monoclinic WAs$_{2}$ (C2/m, no. 12), Li$_{\mathrm{W}}$ center, on 1 of 12 sublattice sites
functional: DFT-PBEsol
density of states within about 0.4 eV of the Fermi energy: 0.371 states/eV per atom

Si2C (I41/amd)
functional: DFT-PBEsol
density of states within about 0.4 eV of the Fermi energy: 0.242 states/eV per atom

hexagonal HfCrAlC (P-6m2, no. 187), Pb$_{\mathrm{Al}}$ center (next to 6 Al and 6 Cr), on 1 of 8 sublattice sites
functional: DFT-PBEsol
density of states within about 0.4 eV of the Fermi energy: 0.584 states/eV per atom
spin polarization near the Fermi level: 16.68 %
M$_{tot}$ per cell: 11.69 μB
maximum local spin moment: 1.384 μB

orthorhombic Ti$_{2}$Cu (Fmmm, no. 69)
functional: optB88-vdW
density of states within about 0.4 eV of the Fermi energy: 0.835 states/eV per atom